First-principles data

Formula & Symmetry & System & Functional & Contrast of the reflectance between polarisations at 633 nm [points] \\
\hline
Mg1 O6 Pb1 Ta2 & R3 & wavelength: 633, thickness: 200 & PBEsol & 7 \\